| crystal | space group | case | functional | remark | result |
|---|---|---|---|---|---|
| bare Co(0001) slab | - | Cl atom (bonded to 3 Co of the surface; one of 3 alike) of reacted InCl3 (split into In (on Co) and 3 × Cl (on Co)), areal coverage of 1.19 per square nanometer | PBEsol ΔSCF on r²SCAN+rVV10 geometries | its lab check passed, but had no case like this; other products may be lower | binding energy of the Cl 2p3/2 photoemission line (zero at the Fermi level, calibrated using one measured line) 198.79 eV |
| O<sub>3</sub>(ads) → O<sub>2</sub>(ads) + O(ads) on Ru(10-15) at an O precoverage of 8.9 nm⁻² | - | supercell area of 1.35 nm² | harmonic transition-state theory on RPBE//rev-vdW-DF2 | an adsorbed state may be short-lived; it may split as it lands; the layer rearranges into a higher form than its reference, and a lower one may exist; the search may have missed a lower arrangement of the layer; the barrier may be far too high, as the top wasn't joined to the reactant; no saddle, as the path falls straight to the products | log10 k<sub>fwd</sub> (s⁻¹) at 200 °C 8.5; log10 k<sub>fwd</sub> (s⁻¹) at 300 °C 9.3; log10 k<sub>fwd</sub> (s⁻¹) at 400 °C 9.9 |
| purple plague (AuAl<sub>2</sub>) | Fm-3m, no. 225 | one Ar atom captured by the Au monovacancy, Ar coordinated by 8 Al, vacancy formation energy included, Ar referenced to Ar gas and removed Au to elemental Au | r²SCAN+rVV10 on rescaled r²SCAN geometries | not checked against measurements | dissolution energy neglecting zero-point vibrations 6.94 eV; solution energy including r2SCAN zero-point energy 6.96 eV |
| Si on Hf's site near the interface of Hf0.5Zr0.5O2/SiO2 on Si(001) | - | 0.8 Å into the amorphous SiO2 from interface 2, the first interface of SiO2 with Hf0.5Zr0.5O2, at a site bonded to 5 O | HSE | one site in one model | net spin moment of the cell at charge 0 0.00 Bohr magnetons; nearest-neighbor distance of the Si atom, to O, charge state 0 1.615 Å; net atomic charge on the Si atom from IAO population analysis, charge state 0 1.80 e |
| amorphous InGaZnO4 | - | reaction Zn-O + CH3OH → Zn-OCH3 + H-O of one molecule with one Zn-O bond, at one 1.95 Å bond picked as typical, with the attacked Zn bonded to 4 O, and the leaving O to 2 Zn and 2 In at angles of 93°, 93° and 127° to the bond | rev-vdW-DF2 on r²SCAN+rVV10 geometries | the same calculation in r2SCAN+rVV10 missed its lab check on reaction energies; a learned potential made the glass; other bonds change too; the search is unsure in glasses with a metal; the molecule falls apart with no barrier; the attacked bond doesn't fully break; includes a lasting rearrangement of the glass | energy change on reaction, starting from the free gas and the gas-free glass (negative when favoured) 2.86 eV |
| rutile GeO2 (P42/mnm) with Ta on 4.17% of the Ge sites (1.5×10²¹ cm⁻³) | - | periodic array of neutral dopants, at the undoped r2SCAN lattice, no spin-orbit coupling | LAK on r²SCAN geometries | not checked against measurements | mean energy of the lowest minority-spin Ta d level in the conduction band above the valence band edge 5.21 eV; lower edge of the lowest minority-spin Ta d band in the conduction band relative to the VBM 4.90 eV; top of the lowest Ta d level for minority spin inside the conduction band, VBM-referenced 5.36 eV; occupation of the lowest minority-spin Ta d level in the conduction band 0.0 %; localisation on the Ta atom of the lowest minority-spin Ta d band in the conduction band 53 % |
| bare β-Ga2O3(010) | - | ordered monolayer of the phosphonic acid C10H6F17O3P (R-PO(OH)2 → RPO3H* + H*, R = 1H,1H,2H,2H-perfluorodecyl, H* on a surface anion) | BEEF-vdW on rev-vdW-DF2 geometries | this kind of calculation missed its lab check; at one density or more, protons moved, so the layer isn't quite the equation's product; at one density or more, includes a rearrangement of the surface | energetically most favourable coverage on a per-molecule basis, of 1.46 and 2.91 1.46 molecules/nm² |
| amorphous 3:2:1 indium-gallium-zinc oxide | - | O atom (bonded to 2 In, 1 Ga and 1 Zn; 2.89 Å from the defect) at an O vacancy (charge +2; the missing O was bonded to 3 In and 1 Zn; nearest metals In at 2.3 Å, In at 2.3 Å, Zn at 2.5 Å, In at 2.5 Å and Ga at 3.4 Å) | LAK on r²SCAN geometries | such values missed their lab check; a learned potential made the glass; includes a lasting rearrangement of the glass | oxygen-17 quadrupolar coupling C_Q 2.91 MHz |